Crystal, Case, Method, Remark, Thermodynamic energy threshold E_thr at 0 K [eV]
"e + COCl2 → Cl + ClCO+ + 2e (dissociative ionization, gas phase)", -, CCSD(T)//ωB97X-D3(BJ), not checked against measurements, 11.54
the gas-phase dissociative electron attachment e⁻ + Cu(PMe3) → Cu⁻ + PMe3, -, CCSD(T)//ωB97X-D3(BJ), not checked against measurements, -0.29
gas-phase dissociative ionization e⁻ + Hf(NMe2)(OH) → Hf(OH)⁺ + NMe2 + 2 e⁻, -, CCSD(T)//ωB97X-D3(BJ), not checked against measurements, 10.48
the gas-phase dissociative electron attachment e⁻ + TeMe(SH) → TeMe + SH⁻, -, r2SCAN-D4//ωB97X-D3(BJ), not checked against measurements, -0.03
gas-phase ion-pair formation e⁻ + SnH3(NHtBu) → SnH3⁻ + NHtBu⁺ (rearranged) + e⁻, -, B2GP-PLYP-D3(BJ)//ωB97X-D3(BJ), not checked against measurements, 6.02
the gas-phase dissociative ionization e⁻ + CHFCl → CFCl⁺ + H + 2 e⁻, -, CCSD(T)//ωB97X-D3(BJ), not checked against measurements, 13.33
Cl-loss channel forming SnI⁻ in DEA to gaseous SnClI, -, B2GP-PLYP-D3(BJ)//ωB97X-D3(BJ), not checked against measurements, 2.36
gas-phase DEA reaction WI2 + e⁻ → WI + I⁻, -, B2GP-PLYP-D3(BJ)//ωB97X-D3(BJ), not checked against measurements, 0.43
the gas-phase dissociative electron attachment e⁻ + Mo(NCMe) → Mo⁻ + MeCN, NCMe: acetonitrile, r2SCAN-D4//ωB97X-D3(BJ), not checked against measurements, 0.46
gas-phase dissociative electron attachment e⁻ + AlMe2(hfac) → AlMe(hfac)⁻ + CH3, hfac: hexafluoroacetylacetonato, ωB97M-V//ωB97X-D3(BJ), not checked against measurements; a ground state's spin is unsure, 1.18
gas-phase reaction e + SeO(OH)2 → Se(OH)2 + O⁺ + 2e, -, r2SCAN-D4//ωB97X-D3(BJ), not checked against measurements, 17.98
gas-phase dissociative electron attachment e⁻ + ZnH(tBu) → Zn(tBu)⁻ + H, -, PBE0-D3(BJ)//ωB97X-D3(BJ), not checked against measurements, 2.21